Calculated properties

rev-vdW-DF2 predicts that a 2D slab of Sn2S3Se [C2/m, monoclinic] (2 layers) has a CBM depth below vacuum of 5.53 eV.
r²SCAN gives Sb substituting for S in PtRh2S4 [I41/amd] (1 in 16) a lattice parameter a of 7.017 Å, a unit cell dimension c of 9.952 Å, an average nearest-neighbor distance at the 4-coordinate dopant site of 2.565 Å and a volume change per atom of 2.115 %.